Calculated properties

Compound & Symmetry & Case & Theory & Remark & Result \\
\hline
CaMoO4 & C2/m & holes & HSE06 with spin–orbit coupling & The holes are so heavy that they may hop rather than move in bands, which the calculation assumes & S at carrier concentration 1e+18 cm⁻³ and T = 600 K 832 uV/K; S at carrier concentration 1e+19 cm⁻³ and T = 600 K 633 uV/K; S at carrier concentration 1e+20 cm⁻³ and T = 600 K 435 uV/K; S at carrier concentration 1e+21 cm⁻³ and T = 600 K 242 uV/K \\
Sr4BiNTe & I4mm & electrons & HSE06 with spin–orbit coupling & - & S at carrier concentration 1e+18 cm⁻³ and T = 600 K -455 uV/K; S at carrier concentration 1e+19 cm⁻³ and T = 600 K -262 uV/K; S at carrier concentration 1e+20 cm⁻³ and T = 600 K -104 uV/K \\
YInSe2 & R-3m & electrons & r2SCAN with spin–orbit coupling & The undoped crystal's own electrons and holes change the coefficient by 10 μV/K or more up to 10¹⁸ per cm³ at 900 K, and the second set's often at heavier doping and lower temperature too. Those values hang on the gap, and on giving electrons and holes the same relaxation time. r2SCAN usually makes a gap too narrow. HSE06 gives these bands a gap of 1.15 eV & S at carrier concentration 1e+18 cm⁻³ and T = 600 K -721 uV/K; S at carrier concentration 1e+19 cm⁻³ and T = 600 K -523 uV/K; S at carrier concentration 1e+20 cm⁻³ and T = 600 K -327 uV/K; S at carrier concentration 1e+21 cm⁻³ and T = 600 K -146 uV/K \\
MgSnAsP & Cc & holes & r2SCAN with spin–orbit coupling & - & S at carrier concentration 1e+18 cm⁻³ and T = 600 K 609 uV/K; S at carrier concentration 1e+19 cm⁻³ and T = 600 K 414 uV/K; S at carrier concentration 1e+20 cm⁻³ and T = 600 K 237 uV/K; S at carrier concentration 1e+21 cm⁻³ and T = 600 K 106 uV/K \\
In2HfS3 & P21/m & electrons & HSE06 with spin–orbit coupling & - & S at carrier concentration 1e+18 cm⁻³ and T = 600 K -30 uV/K; S at carrier concentration 1e+19 cm⁻³ and T = 600 K -94 uV/K; S at carrier concentration 1e+20 cm⁻³ and T = 600 K -151 uV/K; S at carrier concentration 1e+21 cm⁻³ and T = 600 K -50 uV/K \\
tricalcium silicate & P63mc & electrons & r2SCAN with spin–orbit coupling & - & S at carrier concentration 1e+18 cm⁻³ and T = 600 K -494 uV/K; S at carrier concentration 1e+19 cm⁻³ and T = 600 K -298 uV/K; S at carrier concentration 1e+20 cm⁻³ and T = 600 K -126 uV/K \\
praseodymium oxytelluride & I4/mmm & electrons & r2SCAN with spin–orbit coupling & - & S at carrier concentration 1e+18 cm⁻³ and T = 600 K -772 uV/K; S at carrier concentration 1e+19 cm⁻³ and T = 600 K -573 uV/K; S at carrier concentration 1e+20 cm⁻³ and T = 600 K -374 uV/K; S at carrier concentration 1e+21 cm⁻³ and T = 600 K -170 uV/K \\
Rb3PdH5 (rubidium palladium hydride) & P4/mbm & electrons & HSE06 with spin–orbit coupling & - & S at carrier concentration 1e+18 cm⁻³ and T = 600 K -731 uV/K; S at carrier concentration 1e+19 cm⁻³ and T = 600 K -533 uV/K; S at carrier concentration 1e+20 cm⁻³ and T = 600 K -336 uV/K; S at carrier concentration 1e+21 cm⁻³ and T = 600 K -150 uV/K \\
beta-Sr2GeN2 & - & holes & HSE06 with spin–orbit coupling & - & S at carrier concentration 1e+18 cm⁻³ and T = 600 K -12 uV/K; S at carrier concentration 1e+19 cm⁻³ and T = 600 K -1 uV/K; S at carrier concentration 1e+20 cm⁻³ and T = 600 K 70 uV/K; S at carrier concentration 1e+21 cm⁻³ and T = 600 K 40 uV/K \\
CdBeS2 & P-4m2 & holes & r2SCAN with spin–orbit coupling & - & S at carrier concentration 1e+18 cm⁻³ and T = 600 K 649 uV/K; S at carrier concentration 1e+19 cm⁻³ and T = 600 K 451 uV/K; S at carrier concentration 1e+20 cm⁻³ and T = 600 K 259 uV/K; S at carrier concentration 1e+21 cm⁻³ and T = 600 K 104 uV/K \\
strontium tungstate & P4/nbm & holes & r2SCAN with spin–orbit coupling & - & S at carrier concentration 1e+18 cm⁻³ and T = 600 K 856 uV/K; S at carrier concentration 1e+19 cm⁻³ and T = 600 K 658 uV/K; S at carrier concentration 1e+20 cm⁻³ and T = 600 K 460 uV/K; S at carrier concentration 1e+21 cm⁻³ and T = 600 K 260 uV/K \\
Ge2ON2 & Cmc21 & electrons & HSE06 with spin–orbit coupling & - & S at carrier concentration 1e+18 cm⁻³ and T = 600 K -440 uV/K; S at carrier concentration 1e+19 cm⁻³ and T = 600 K -248 uV/K; S at carrier concentration 1e+20 cm⁻³ and T = 600 K -90 uV/K \\
MgSnN2 & I-42d & holes & r2SCAN with spin–orbit coupling & - & S at carrier concentration 1e+18 cm⁻³ and T = 600 K 778 uV/K; S at carrier concentration 1e+19 cm⁻³ and T = 600 K 580 uV/K; S at carrier concentration 1e+20 cm⁻³ and T = 600 K 382 uV/K; S at carrier concentration 1e+21 cm⁻³ and T = 600 K 192 uV/K \\
SrGaAlTe4 (strontium gallium aluminum telluride) & P4/nbm & holes & r2SCAN with spin–orbit coupling & The undoped crystal's own electrons and holes change the coefficient by 10 μV/K or more up to 10¹⁸ per cm³ at 900 K, and the second set's often at heavier doping and lower temperature too. Those values hang on the gap, and on giving electrons and holes the same relaxation time. r2SCAN usually makes a gap too narrow. HSE06 gives these bands a gap of 1.33 eV & S at carrier concentration 1e+18 cm⁻³ and T = 600 K 621 uV/K; S at carrier concentration 1e+19 cm⁻³ and T = 600 K 424 uV/K; S at carrier concentration 1e+20 cm⁻³ and T = 600 K 236 uV/K; S at carrier concentration 1e+21 cm⁻³ and T = 600 K 85 uV/K \\
Sr2Sb2O2Se3 & C2/m & electrons & r2SCAN with spin–orbit coupling & The undoped crystal's own electrons and holes change the coefficient by 10 μV/K or more up to 10¹⁸ per cm³ at 900 K, and the second set's often at heavier doping and lower temperature too. Those values hang on the gap, and on giving electrons and holes the same relaxation time. r2SCAN usually makes a gap too narrow. HSE06 gives these bands a gap of 1.12 eV & S at carrier concentration 1e+18 cm⁻³ and T = 600 K -595 uV/K; S at carrier concentration 1e+19 cm⁻³ and T = 600 K -398 uV/K; S at carrier concentration 1e+20 cm⁻³ and T = 600 K -214 uV/K; S at carrier concentration 1e+21 cm⁻³ and T = 600 K -80 uV/K \\
Sr3Nb2O8 (strontium niobium oxide) & R-3m & electrons & r2SCAN with spin–orbit coupling & - & S at carrier concentration 1e+18 cm⁻³ and T = 600 K -483 uV/K; S at carrier concentration 1e+19 cm⁻³ and T = 600 K -288 uV/K; S at carrier concentration 1e+20 cm⁻³ and T = 600 K -118 uV/K; S at carrier concentration 1e+21 cm⁻³ and T = 600 K -70 uV/K \\
Ca11Si4O18S & I4/mmm & electrons & r2SCAN with spin–orbit coupling & - & S at carrier concentration 1e+18 cm⁻³ and T = 600 K -488 uV/K; S at carrier concentration 1e+19 cm⁻³ and T = 600 K -293 uV/K; S at carrier concentration 1e+20 cm⁻³ and T = 600 K -120 uV/K \\
ilmenite-type lithium metaarsenate & R-3 & holes & HSE06 with spin–orbit coupling & - & S at carrier concentration 1e+18 cm⁻³ and T = 600 K 878 uV/K; S at carrier concentration 1e+19 cm⁻³ and T = 600 K 680 uV/K; S at carrier concentration 1e+20 cm⁻³ and T = 600 K 481 uV/K; S at carrier concentration 1e+21 cm⁻³ and T = 600 K 284 uV/K \\
lutetium pyrogermanate & C2/m & electrons & r2SCAN with spin–orbit coupling & - & S at carrier concentration 1e+18 cm⁻³ and T = 600 K -470 uV/K; S at carrier concentration 1e+19 cm⁻³ and T = 600 K -276 uV/K; S at carrier concentration 1e+20 cm⁻³ and T = 600 K -108 uV/K \\
Ca3ZnON2 & P4/mmm & holes & r2SCAN with spin–orbit coupling & The undoped crystal's own electrons and holes change the coefficient by 10 μV/K or more up to 10¹⁹ per cm³ at 900 K, and the second set's often at heavier doping and lower temperature too. Those values hang on the gap, and on giving electrons and holes the same relaxation time. r2SCAN usually makes a gap too narrow. HSE06 gives these bands a gap of 1.47 eV & S at carrier concentration 1e+18 cm⁻³ and T = 600 K 647 uV/K; S at carrier concentration 1e+19 cm⁻³ and T = 600 K 456 uV/K; S at carrier concentration 1e+20 cm⁻³ and T = 600 K 262 uV/K; S at carrier concentration 1e+21 cm⁻³ and T = 600 K 88 uV/K \\
tausonite (strontium titanium oxide) & - & electrons & r2SCAN with spin–orbit coupling & - & S at carrier concentration 1e+18 cm⁻³ and T = 600 K -705 uV/K; S at carrier concentration 1e+19 cm⁻³ and T = 600 K -507 uV/K; S at carrier concentration 1e+20 cm⁻³ and T = 600 K -312 uV/K; S at carrier concentration 1e+21 cm⁻³ and T = 600 K -136 uV/K \\
ZnAlON & Pca21 & electrons & r2SCAN with spin–orbit coupling & - & S at carrier concentration 1e+18 cm⁻³ and T = 600 K -423 uV/K; S at carrier concentration 1e+19 cm⁻³ and T = 600 K -231 uV/K; S at carrier concentration 1e+20 cm⁻³ and T = 600 K -81 uV/K \\
InPS4 & I-4 & holes & HSE06 with spin–orbit coupling & - & S at carrier concentration 1e+18 cm⁻³ and T = 600 K 664 uV/K; S at carrier concentration 1e+19 cm⁻³ and T = 600 K 467 uV/K; S at carrier concentration 1e+20 cm⁻³ and T = 600 K 276 uV/K; S at carrier concentration 1e+21 cm⁻³ and T = 600 K 126 uV/K \\
liberite (lithium beryllium silicate) & - & holes & HSE06 with spin–orbit coupling & - & S at carrier concentration 1e+18 cm⁻³ and T = 600 K 792 uV/K; S at carrier concentration 1e+19 cm⁻³ and T = 600 K 593 uV/K; S at carrier concentration 1e+20 cm⁻³ and T = 600 K 397 uV/K; S at carrier concentration 1e+21 cm⁻³ and T = 600 K 212 uV/K \\
Ca5Ge3O11 & P-1 & holes & HSE06 with spin–orbit coupling & - & S at carrier concentration 1e+18 cm⁻³ and T = 600 K 750 uV/K; S at carrier concentration 1e+19 cm⁻³ and T = 600 K 551 uV/K; S at carrier concentration 1e+20 cm⁻³ and T = 600 K 353 uV/K; S at carrier concentration 1e+21 cm⁻³ and T = 600 K 160 uV/K \\
BaTiGe2O7 & C2 & holes & HSE06 with spin–orbit coupling & - & S at carrier concentration 1e+18 cm⁻³ and T = 600 K 742 uV/K; S at carrier concentration 1e+19 cm⁻³ and T = 600 K 544 uV/K; S at carrier concentration 1e+20 cm⁻³ and T = 600 K 348 uV/K; S at carrier concentration 1e+21 cm⁻³ and T = 600 K 171 uV/K \\
B2 strontia & - & holes & r2SCAN with spin–orbit coupling & - & S at carrier concentration 1e+18 cm⁻³ and T = 600 K 781 uV/K; S at carrier concentration 1e+19 cm⁻³ and T = 600 K 583 uV/K; S at carrier concentration 1e+20 cm⁻³ and T = 600 K 387 uV/K; S at carrier concentration 1e+21 cm⁻³ and T = 600 K 206 uV/K \\
Cu2MgSiSe4 & I-42m & electrons & r2SCAN with spin–orbit coupling & - & S at carrier concentration 1e+18 cm⁻³ and T = 600 K -358 uV/K; S at carrier concentration 1e+19 cm⁻³ and T = 600 K -175 uV/K; S at carrier concentration 1e+20 cm⁻³ and T = 600 K -68 uV/K \\
TeSe2 & R-3m & holes & HSE06 with spin–orbit coupling & - & S at carrier concentration 1e+18 cm⁻³ and T = 600 K -21 uV/K; S at carrier concentration 1e+19 cm⁻³ and T = 600 K 393 uV/K; S at carrier concentration 1e+20 cm⁻³ and T = 600 K 344 uV/K; S at carrier concentration 1e+21 cm⁻³ and T = 600 K 167 uV/K \\
ThGeS & I4/mmm & electrons & HSE06 with spin–orbit coupling & - & S at carrier concentration 1e+18 cm⁻³ and T = 600 K 55 uV/K; S at carrier concentration 1e+19 cm⁻³ and T = 600 K 55 uV/K; S at carrier concentration 1e+20 cm⁻³ and T = 600 K 59 uV/K; S at carrier concentration 1e+21 cm⁻³ and T = 600 K 37 uV/K \\
ZnBeS2 & Pna21 & holes & HSE06 with spin–orbit coupling & - & S at carrier concentration 1e+18 cm⁻³ and T = 600 K 648 uV/K; S at carrier concentration 1e+19 cm⁻³ and T = 600 K 451 uV/K; S at carrier concentration 1e+20 cm⁻³ and T = 600 K 261 uV/K; S at carrier concentration 1e+21 cm⁻³ and T = 600 K 107 uV/K \\
Hg2GeSe4 & I-4 & holes & HSE06 with spin–orbit coupling & - & S at carrier concentration 1e+18 cm⁻³ and T = 600 K 601 uV/K; S at carrier concentration 1e+19 cm⁻³ and T = 600 K 406 uV/K; S at carrier concentration 1e+20 cm⁻³ and T = 600 K 228 uV/K; S at carrier concentration 1e+21 cm⁻³ and T = 600 K 107 uV/K \\